Computed values

DFT-r2SCAN gives Bi3O2(PO4)2 [P-1] a number of electrons in occupied 2p states per O atom of 5.0 and a barycentre of the filled part of the O 2p band referenced to the valence band edge Ev of -2.79 eV. DFT-r2SCAN gives actinium palladium tantalum oxide (AcPdTaO6) [P-31c] a number of electrons in occupied 5d states per Ta atom of 2.3, a barycentre of the filled part of the Ta 5d band referenced to the valence band edge Ev of -3.85 eV, a number of electrons in occupied 2p states per O atom of 4.8 and a barycentre of the filled part of the O 2p band referenced to the valence band edge Ev of -2.51 eV. r2SCAN+rVV10 gives C16H17NO4 [P21] a NN H–O separation of 0.98 Å, a NN H–N separation of 1.02 Å, a NN C–H separation of 1.08 Å, a NN C–O separation of 1.20 Å, a C–C nearest-neighbor distance of 1.34 Å and a NN C–N separation of 1.35 Å. r2SCAN+rVV10 gives cesium cadmium gold sulfide (CsCdAuS2) [Cmme] a single-crystal elastic constant C44 of 18.3 GPa, a single-crystal elastic constant C55 of 11.4 GPa and a single-crystal elastic constant C66 of 5.2 GPa. DFT-r2SCAN predicts that PrOsPO [P4/nmm] has an unscreened Drude plasma frequency ħω_p of 2.99 eV, a smallest principal Drude plasma energy ħω_p of 0.37 eV, a position of the lowest plasmon resonance of 16.51 eV, a solar absorptance of an opaque sample of 63 %, a VLT (10 nm film) of 32 % and a width of the hyperbolic region of 0.44 eV. r2SCAN+U predicts that BaFePoO6 [C2] has a site-projected magnetic moment of Fe of 3.35 μB. r2SCAN+rVV10 gives RbBaUSe4 [I4mm] a barycentre of the filled part of the U 5f band referenced to the valence band edge Ev of -0.92 eV, a number of electrons in occupied 4p states per Se atom of 4.7 and a barycentre of the filled part of the Se 4p band referenced to the valence band edge Ev of -1.77 eV. r2SCAN shifted to the HSE06 gap predicts that cubic Na3PS4 has a long-wavelength refractive index of 2.04, an electronic dielectric constant of 4.16, a 589 nm refractive index of 2.10, an Abbe value of 23, a direct absorption edge (α = 1 μm⁻¹) of 4.45 eV and a theoretical blueshift of the absorption onset from the bandgap of 1.05 eV. DFT-r2SCAN predicts that Pd5AgZn4 [P4/mmm] has a compression modulus of 155 GPa. r2SCAN+rVV10 predicts that Sc4Bi2SbAs [P2/m] has an unsigned quadrupole coupling constant (QCC) of As of 3.93 MHz and an As NQR frequency ν_NQR (highest line) of 2.14 MHz. r2SCAN+rVV10 gives LiBa4Pa3S12 [Im-3m] an electron effective mass of 10.00 m_e. r2SCAN+rVV10 predicts that potassium lead chloride (K2Pb5Cl12) [C2/m] has a formation enthalpy of -1.56 eV/atom. DFT-r2SCAN gives Ag6In2Sn [P-1] a mean Ag Bader volume of 18.8 Å³, a mean In Bader volume of 19.2 Å³ and a mean Sn Bader volume of 21.4 Å³. DFT-r2SCAN predicts that intermetallic CuAg9 [Pmmm] has a reflectivity for light of wavelength 450 nm of 77 %, a reflectivity for light of wavelength 550 nm of 93 %, a reflectivity for light of wavelength 633 nm of 96 % and a reflectivity for light of wavelength 650 nm of 96 %. DFT-r2SCAN predicts that intermetallic Pd4Au4Zn [I4/mmm] has a number of electrons in occupied 4d states per Pd atom of 9.4, a DOS-weighted average of E − EF over occupied Pd 4d states of -2.18 eV, a number of electrons in occupied 5d states per Au atom of 9.7, a DOS-weighted average of E − EF over occupied Au 5d states of -4.27 eV, a number of electrons in occupied 3d states per Zn atom of 10 and a DOS-weighted average of E − EF over occupied Zn 3d states of -7.35 eV. DFT-HSE06 predicts that Rb3NaTl2Cl6 [C2/m] has a theoretical electronic band gap of 4.65 eV.